Calculated properties

rev-vdW-DF2 gives the cyclic surface species cyclo[CH2CH2CH2CH2CHCH] on the mixed aluminum/ruthenium-terminated RuAl(110) face a ΔZPVE on adsorption of -0.03 eV, a net adsorbate charge (Bader partitioning of the electron density) of -0.21 e, an adsorbate-induced work function change, one adsorbate per 1.01 nm² of -0.74 eV and a wavenumber of the stiffest harmonic adsorbate mode of 3010 1/cm.